Calculated properties

CrMo3C2N2 [P3m1], (11-20) surface, 4.2 Å film; HSE03; calculated band gap: 0.00 eV